Computed values

freestanding (011)-oriented antipolar Pbca HfO2 thin film with a thickness of 3 cation layers, indexed on a 10.0 × 5.2 × 5.0 Å cell, bare by one-shot HSE06 on r2SCAN+rVV10 orbitals and geometries (remark: not checked against measurements; the film left that phase as it relaxed, and what it became depends on the search) => slab energy in excess of the bulk crystal divided by the total area of both surfaces 1.249 J/m2, ΔE_tot w.r.t. the bulk P21/c phase 997.3 meV per cation
unsupported (111) nanosheet comprising 5 cationic layers of orthorhombic Pca21-Hf0.5Zr0.5O2, polar axis c, Hf and Zr in alternate planes, bare by one-shot HSE06 on r2SCAN+rVV10 orbitals and geometries (remark: not checked against measurements; includes the effect of the field from its faces' net charge) => slab energy in excess of the bulk crystal divided by the total area of both surfaces 1.295 J/m2, ΔE_tot w.r.t. the bulk P21/c phase 433.1 meV per cation